Computed values

Au2WS4 in P-42m; MACE-MPA-0+D3(BJ) (machine-learned potential); E$_{form}$ -0.23 eV atom⁻¹
SiP, two-dimensional (2D) nanosheet; DFT (PBEsol); electron affinity 4.11 eV